First-principles data

RPBE on r²SCAN geometries run on fluorinated monoclinic HfO2(001), with 7.6 bridging F per nm², recoil ejection of F from the surface, kick 25° from the outward normal at a random open azimuth to the F atom, which has 2 F-Hf bonds to the surface and is outermost, 1.06 nm² cell at 0 K (remark: not checked against measurements) finished: unrelaxed removal energy of neutral F (all atoms fixed) = 6.78 eV
r²SCAN run on amorphous InGaZnO4 of low density (4.75 g/cm³), Zn atom (with a share of the trapped electrons; neighbours O at 1.99, 2.00 and 2.04 Å; nearest metal Zn at 2.35 Å; 2.98 Å from the defect) at an O vacancy holding one H (charge -1; as H on metal; the missing O was bonded to 1 In, 2 Ga and 1 Zn; nearest metals Ga at 1.9 Å, Ga at 2.2 Å, In at 2.3 Å, Ga at 2.9 Å and Zn at 3.0 Å) (remark: a learned potential made the glass; metals trap two of the electrons, and in HSE06 such forms are almost never as stable as charge +1) finished: defect-induced increase in the s-electron population of the atom's sphere = 0.07
RPBE//rev-vdW-DF2 run on reaction Ru(CH2CHCHCH2)(PhEt)(g) + 12 NH3(g) → Ru(s) + 12 HCN(g) + 20 H2(g), PhEt: ethylbenzene (remark: this method missed its lab check, putting depositions too far uphill) finished: ΔE_rxn (electronic) = 23.79 eV, Gibbs free energy of reaction at 200 °C and 1 bar partial pressure of each gas = 7.00 eV, Gibbs free energy of reaction at 300 °C and 1 bar partial pressure of each gas = 4.46 eV, Gibbs free energy of reaction at 400 °C and 1 bar partial pressure of each gas = 1.86 eV
DFT-LDA run on monoclinic (P21/c) HfO2 with Gd on 12.5% of the cation sites and compensating vacancies on 3.12% of the O sites, stress-free, one quasi-random Hf28Gd4O62 cell (remark: not checked against measurements) finished: energy referenced to the polar Pca21 structure = -18.3 meV per formula unit
RPBE at r²SCAN's lattice run on GaN, complex of the H interstitial and an In-on-Ga substitution, charge state -1, Cs symmetry finished: H–Ga separation averaged over 2 neighbours of the defect's hydrogen atom (72-site supercell, single-k-point sampling) = 1.854 Å
CCSD(T)//ωB97X-D3(BJ) run on the gas-phase dissociative ionization e⁻ + C2F3I → CFICF + F⁺ + 2 e⁻, parent molecule: trifluoroiodoethylene finished: thermodynamic threshold energy at 0 K = 22.68 eV
GGA-PBEsol run on β-Si3N4, Cr-on-Si substitution, charge q = 0, 2S = 2 finished: d(Cr–N) to the closest N atom = 1.79 Å, Cr–N stretching force constant for the nearest N atom = 18.5 eV/Å², Cr–N distance (2nd to 4th nearest N atoms) = 1.84 Å, k_stretch(Cr–N) for the 2nd–4th closest N atoms to Cr = 14.3 eV/Å²
HSE06 on r²SCAN geometries run on In-Ga-Zn oxide (amorphous, 2:3:1 metal atomic ratio), Zn atom (bonded to 5 O; to 6 O without the defect; 2.47 Å from the defect) at interstitial H (charge +1; as a hydroxyl; nearest metals Ga at 2.4 Å, In at 2.4 Å, Zn at 2.5 Å, Ga at 2.6 Å and Ga at 2.9 Å) (remark: such values missed their lab check; a learned potential made the glass) finished: ⁶⁷Zn quadrupolar coupling constant C_Q = -19.3 MHz
r²SCAN run on tetragonal (P42/nmc) HfO2 with Tb on 12.5% of the cation sites and compensating vacancies on 3.12% of the O sites, stress-free, one quasi-random Hf28Tb4O62 cell (remark: not checked against measurements; the tetragonal cell is distorted, and is tetragonal only on average; the cell is held, and may deform if free) finished: mean high-frequency relative permittivity = 4.63
r²SCAN+rVV10 run on perovskite SrTiO3 with 1 Sr replaced by Ba in a supercell of 4 formula units, (001) film at +1% biaxial strain, space group Pmm2 (remark: not checked against measurements; for one orientation of the dopants) finished: maximum oxygen offset with respect to its site in the ideal structure = 0.04 Å
ωB97M-V//ωB97X-D3(BJ) run on gas-phase dissociation YCl2(NHMe)⁻ → YCl(NHMe) + Cl⁻ (remark: not checked against measurements) finished: fragmentation energy at 0 K = 2.78 eV
transition-state theory on r²SCAN+rVV10 run on hydroxylated m-ZrO2(-111) with 4.5 × 10¹⁴ bridging OH/cm², MoCl5 adsorbed on a full inhibitor layer of acetylacetone (enol) (bound by Hacac + OH* → C5H7O2* + H2O; 3.0 per nm²), slab cell with a surface area of 1.33 nm² (remark: not checked against measurements; the adsorbed precursor is ionized, so this holds only at about one per cell; with estimated vibrations) finished: Arrhenius activation energy of molecular desorption at 400 °C = 0.57 eV, base-10 logarithm of the Arrhenius A factor for non-dissociative desorption in s⁻¹ at 400 °C = 16.5, log10 of the first-order rate constant for molecular desorption in s⁻¹ at 250 °C = 11.1, log10 of the first-order rate constant for molecular desorption in s⁻¹ at 400 °C = 12.3, log10 of the first-order rate constant for molecular desorption in s⁻¹ at 550 °C = 13.1